Calculated properties

## gaseous Y(tBu)Cl2, name: (tert-butyl)dichloroyttrium
G0W0@ωB97X-D3(BJ)//ωB97X-D3(BJ) results
remark: not checked against measurements
binding energy of occupied level 7 (counted from the highest, with levels of like energy grouped): 13.7 eV
binding energy of occupied level 8 (counted from the highest, with levels of like energy grouped): 14.4 eV
binding energy of occupied level 9 (counted from the highest, with levels of like energy grouped): 15.2 eV
binding energy of occupied level 10 (counted from the highest, with levels of like energy grouped): 15.9 eV
binding energy of occupied level 11 (counted from the highest, with levels of like energy grouped): 18.2 eV
binding energy of occupied level 12 (counted from the highest, with levels of like energy grouped): 22.4 eV